First-principles data

Q: What does HSE give for MgFe₂O₄ [Imma] (remark: the highest polar mode's)?
A: The TO phonon at Γ is 691 cm⁻¹.

Task: estimate the GGA-PBE result for Nd2Zr2O7 [Fd-3m] (remark: the highest polar mode's).
Answer: TO phonon at Γ 474 cm⁻¹